orthorhombic PdNiTe (110) surface (Pnma), spin polarization neglected / DFT-r2SCAN (remark: perhaps lowered by a distortion) / specific surface energy 0.69 J/m2
rhombohedral Rh$_{12}$SrB$_{6}$ (01$\bar{1}$2) surface (R$\bar{3}$m) / DFT-r2SCAN / specific surface energy 2.07 J/m2
In2Se (P-3m1), (02-21) surface / r2SCAN+rVV10 / specific surface energy 0.39 J/m2
monoclinic Ti$_{4}$ZrC$_{5}$ (31$\bar{2}$) surface (C2/m) / DFT-r2SCAN / specific surface energy 1.70 J/m2
V6AlGe (P4/mmm), (210) surface / DFT-r2SCAN / specific surface energy 2.42 J/m2
monoclinic ZrSi$_{2}$O$_{6}$ (110) surface (C2/c) / DFT-r2SCAN / specific surface energy 0.96 J/m2
Hf4O (Cmce), (041) surface / DFT-r2SCAN / specific surface energy 1.99 J/m2
tetragonal Rh$_{2}$SrP$_{2}$ (105) surface (I4/mmm) / DFT-r2SCAN / specific surface energy 0.82 J/m2
monoclinic GaMgAgSe$_{3}$ (112) surface (Cm) / r2SCAN+rVV10 / specific surface energy 0.51 J/m2
tetragonal Bi$_{5}$AuBa$_{8}$ (110) surface (I$\bar{4}$) / r2SCAN+rVV10 / specific surface energy 0.58 J/m2
anilite (Cu$_{7}$S$_{4}$), (011) slab / DFT-r2SCAN / specific surface energy 0.27 J/m2
orthorhombic Ga$_{4}$CoSr (101) surface (Pmma), spin polarization neglected / DFT-r2SCAN / specific surface energy 1.13 J/m2
monoclinic Ge$_{2}$AsTe$_{6}$ (31$\bar{1}$) surface (C2/c) / r2SCAN+rVV10 / specific surface energy 0.31 J/m2
monoclinic Sc$_{2}$OI$_{3}$ (40$\bar{1}$) surface (C2/m) / r2SCAN+rVV10 / specific surface energy 0.14 J/m2
chalcopyrite ZnGeP$_{2}$ (110) surface / DFT-r2SCAN / specific surface energy 0.89 J/m2
BaBiBS4 (P-1), (101) surface / DFT-r2SCAN / specific surface energy 0.21 J/m2
Ga2TeSe2 (I41md), (101) surface / r2SCAN+rVV10 (remark: may be polar) / specific surface energy 0.60 J/m2
rhombohedral MoLa$_{6}$O$_{12}$ (0001) surface (R$\bar{3}$) / r2SCAN+rVV10 / specific surface energy 0.84 J/m2
orthorhombic CrZn$_{3}$N$_{4}$ (110) surface (Pmn2$_{1}$), spin polarization neglected / DFT-r2SCAN / specific surface energy 1.09 J/m2
monoclinic Ta$_{6}$O (11$\bar{2}$) surface (C2/m) / DFT-r2SCAN / specific surface energy 2.69 J/m2
tetragonal Ru$_{2}$CaGe$_{2}$ (001) surface (I4/mmm) / DFT-r2SCAN / specific surface energy 1.10 J/m2
La2In3Sn3 (Pmmm), (112) surface / DFT-r2SCAN / specific surface energy 0.60 J/m2
Al2SnTe (I-42d), (101) surface / r2SCAN+rVV10 / specific surface energy 0.71 J/m2
tetragonal PdHfMg (001) surface (P4/nmm) / DFT-r2SCAN / specific surface energy 0.81 J/m2